Calculated properties

r2SCAN+rVV10 gives a surface Ni atom (bonded to 6 Al and 3 Ni, and to W of the adsorbate; 0.2 Å below the adsorbate-free surface's top heavy atom) beside intact adsorbed WCl6 on clean (110)-oriented NiAl surface (coverage 1.08 × 10¹⁴ cm⁻²) (remark: partly dissociated, with a bond stretched by over 18%; may be in another magnetic state; at best metastable, as a reacted form is lower) a minimum bond distance r_min(Ni–Al) of 2.35 Å, a maximum bond distance r_max(Ni–Al) of 2.56 Å, a shortest Ni–Ni bond of 2.75 Å, a length of the longest nickel–nickel bond of 2.78 Å and a bond length between surface Ni and adsorbate W of 2.46 Å.